Simulation summary

Formula  Space group  Functional  Remark  Bulk modulus [GPa]
CaSnSe2  P4/mmm, no. 123  PBEsol  -  54
Zr5C4N  Immm, no. 71  PBEsol  -  244
barium metatantalate  C2/m, no. 12  MACE-MPA-0 (machine-learned potential)  -  86
Ir3Co4  P-1, no. 2  PBEsol  -  296
Li3Ba3SbBi2  P-62m  r²SCAN  -  29
Y4SiPSe2  P2/m, no. 10  PBEsol  -  81
ordered Sr2Si0.75Ge0.25O4  P1, no. 1  SevenNet-0+D3(BJ) (machine-learned potential)  -  86
CoNi2Sn4  R-3m, no. 166  PET-OMat-S (machine-learned potential)  -  97
Si2Se  P21/m  BEEF-vdW  -  26
CaMgCu  P21/c, no. 14  PBEsol  -  43
Hf2SiAsTe2  P-4m2, no. 115  rVV10  -  48
TiAu3Zn3  R-3, no. 148  r²SCAN  doubtful  119
Zn3STe2  Imm2, no. 44  Stillinger-Weber (force field)  -  84
ordered Ga0.4Al0.6P0.5Sb0.5  Cm, no. 8  PBEsol  -  64
MgHgGePbP4  I-4, no. 82  MACE-MPA-0 (machine-learned potential)  -  60
Pd5Te  Cmmm  PBEsol  -  179
ordered BeGeP0.5Sb0.5As  C2, no. 5  r²SCAN  -  74
FeSnPb  Ima2, no. 46  SevenNet-l3i5 (machine-learned potential)  -  86
Ni8Ga2Sb  C2/m, no. 12  PET-OMat-S (machine-learned potential)  -  165
Zr8C2SO  C2/m, no. 12  r²SCAN  -  136
Ag2ZnAsSe2S2  C2, no. 5  PET-MAD-S 1.6 (machine-learned potential)  -  53
Zr2Mo2SiGe  P21/m  MACE-MPA-0 (machine-learned potential)  -  183
Al5AsSe4  Immm, no. 71  PET-OMAD-S (machine-learned potential)  -  65
La2Pd2Au3  C2/m, no. 12  PBEsol  -  111